Within DFT-PBEsol, Pt2GeBi [Pbcm] is found to have an electronic density of states near the Fermi level (within about 0.4 eV) of 0.453 states/eV per atom.

Within vdW-DF-C09, a neutral missing S atom (site 6 of 7) in Mo3ReS7Te [Pm] (simulation box of 24 atoms) is found to have an electronic density of states near the Fermi level (within about 0.4 eV) of 0.388 states/eV per atom, a net magnetic moment of the simulation cell (spin only) of 0.001 Bohr magnetons and a max. atomic spin moment ms of 0.000 Bohr magnetons.

Within DFT (LDA), P at the As position in Sb4AsTe7 [P-3m1] (sublattice concentration 1/4) is found to have an electronic density of states near the Fermi level (within about 0.4 eV) of 0.390 states/eV per atom.

Within DFT-PBEsol, Ge at the Bi position in CuAu-type LiBi (sublattice concentration 1/16) is found to have an electronic density of states near the Fermi level (within about 0.4 eV) of 0.335 states/eV per atom.

Within optB86b-vdW, a neutral Ru vacancy in Ru2Cl5I [Amm2] (32-atom cell) is found to have an electronic density of states near the Fermi level (within about 0.4 eV) of 0.853 states/eV per atom.

A neutral missing Rh atom (site 3 of 3) in Rh5Ni2 [I4/mmm] (simulation box of 35 atoms) was studied in DFT-r2SCAN, where its electronic density of states near the Fermi level (within about 0.4 eV) equals 1.287 states/eV per atom, its spin polarization P close to the Fermi level equals -19.17 % and its max. atomic spin moment ms equals 0.930 Bohr magnetons.

Within DFT-PBEsol, Ru at the Ir position (site 2 of 3) in La2Ir5B4 [Fmmm] (sublattice concentration 1/15) is found to have an electronic density of states near the Fermi level (within about 0.4 eV) of 0.247 states/eV per atom.

Within MN15-L, WTi2Si2C5 [R3m] is found to have an electronic density of states near the Fermi level (within about 0.4 eV) of 0.256 states/eV per atom.

Ge at the Si position in Pd2Si [P4/nmm] (sublattice concentration 1/8) was studied in DFT-PBEsol, where its electronic density of states near the Fermi level (within about 0.4 eV) equals 0.184 states/eV per atom.

Within DFT-HSE06, a neutral missing Nb atom (site 1 of 2) in TaNb2WP4 [Pmm2] (simulation box of 32 atoms) (remark: doubtful: the average over energy may be far from the value at the Fermi level itself, and can even change the other way) is found to have an electronic density of states near the Fermi level (within about 0.4 eV) of 0.254 states/eV per atom.

Mg4La2PdAu [Amm2] was studied in AM05, where its electronic density of states near the Fermi level (within about 0.4 eV) equals 0.629 states/eV per atom.

Within HISS, Ti3Nb2Ru6Al [Pmm2] (remark: doubtful: the average over energy may be far from the value at the Fermi level itself, and can even change the other way) is found to have an electronic density of states near the Fermi level (within about 0.4 eV) of 0.193 states/eV per atom.

Within r2SCAN+rVV10, BaIr [R-3m] is found to have an electronic density of states near the Fermi level (within about 0.4 eV) of 0.791 states/eV per atom and a max. atomic spin moment ms of 0.533 Bohr magnetons.

P at the N position in CaRuBN [P4/nmm] (sublattice concentration 1/8) was studied in SCAN+rVV10, where its electronic density of states near the Fermi level (within about 0.4 eV) equals 0.342 states/eV per atom.

Pt6Cu5Sb [Immm] was studied in DFT-PBEsol, where its electronic density of states near the Fermi level (within about 0.4 eV) equals 0.457 states/eV per atom, its Hill shear modulus equals 67.63 GPa, its Hill-averaged Young's modulus equals 183.6 GPa, its Poisson's ratio (Hill) equals 0.358, its longitudinal sound velocity vl (polycrystalline) equals 4.369 km/s and its polycrystalline shear wave velocity equals 2.057 km/s.

Within DFT (LDA), Zr at the Sc position in La3ScZn4 [P4/mmm] (sublattice concentration 1/4) is found to have an electronic density of states near the Fermi level (within about 0.4 eV) of 0.956 states/eV per atom.

Within AM05, MgLu2B6 [P6/mmm] is found to have an electronic density of states near the Fermi level (within about 0.4 eV) of 0.264 states/eV per atom.

A neutral missing Ag atom (next to 10 Ag and 2 Pd) in PdAg8 [I4/mmm] (simulation box of 27 atoms) was studied in r2SCAN+rVV10, where its electronic density of states near the Fermi level (within about 0.4 eV) equals 0.242 states/eV per atom.

A neutral Ti interstitial in Ti2Se3 [P21/m] (simulation box of 30 atoms) was studied in HISS, where its electronic density of states near the Fermi level (within about 0.4 eV) equals 0.296 states/eV per atom.

Within SOGGA, Pd8AuSn2 [C2/m] is found to have an electronic density of states near the Fermi level (within about 0.4 eV) of 0.516 states/eV per atom.

ordered Hg0.6Mg0.4S0.8Se0.2 [Imm2] was studied in DFT-PBEsol, where its electronic density of states near the Fermi level (within about 0.4 eV) equals 0.248 states/eV per atom.

Co at the Ga position in D019 Mn3Ga [P63/mmc] (sublattice concentration 1/6) was studied in AM05 (remark: not the ground state), where its electronic density of states near the Fermi level (within about 0.4 eV) equals 1.151 states/eV per atom, its spin polarization P close to the Fermi level equals -23.38 %, its net magnetic moment of the simulation cell (spin only) equals 61.27 Bohr magnetons and its max. atomic spin moment ms equals 3.283 Bohr magnetons.

Within DFT-HSE06, Mg6Sn5Bi [C2/m] is found to have an electronic density of states near the Fermi level (within about 0.4 eV) of 0.357 states/eV per atom.

Within DFT-r2SCAN, a neutral Ge-on-Pd antisite (4-fold site) in CaPd2GeSi [P4/nmm] (40-atom cell) is found to have an electronic density of states near the Fermi level (within about 0.4 eV) of 0.403 states/eV per atom.

A neutral missing Ta atom in TaWMo2N4 [P-3m1] (simulation box of 32 atoms) was studied in rMS-RPBEl, where its electronic density of states near the Fermi level (within about 0.4 eV) equals 0.369 states/eV per atom.

Within DFT-HSE06, Hf4GeC2Bi [P-6m2] is found to have an electronic density of states near the Fermi level (within about 0.4 eV) of 0.349 states/eV per atom.

Within DFT-PBEsol, a neutral Cu-on-Au antisite (next to 1 Au, 1 Cu and 6 Sn) in CoAu2CuSn4 [P3m1] (32-atom cell) is found to have an electronic density of states near the Fermi level (within about 0.4 eV) of 0.486 states/eV per atom.

Within DFT-PBEsol, a neutral missing S atom in Co2AuS4 [I41/amd] (simulation box of 28 atoms) is found to have an electronic density of states near the Fermi level (within about 0.4 eV) of 0.469 states/eV per atom.

Within DFT-HSE06, NbO [Pm-3m] is found to have an electronic density of states near the Fermi level (within about 0.4 eV) of 0.259 states/eV per atom.

Ga at the Nb position in NbS [P3m1] (sublattice concentration 1/18) was studied in DFT-PBEsol, where its electronic density of states near the Fermi level (within about 0.4 eV) equals 0.591 states/eV per atom.

Within v2-sregTM, a neutral missing In atom (site 4 of 4) in In4N3P [P3m1] (simulation box of 32 atoms) is found to have an electronic density of states near the Fermi level (within about 0.4 eV) of 0.268 states/eV per atom.

Within DFT-PBEsol, In at the Mo position (site 3 of 3) in HfMoN2 [P312] (sublattice concentration 1/9) is found to have an electronic density of states near the Fermi level (within about 0.4 eV) of 0.331 states/eV per atom.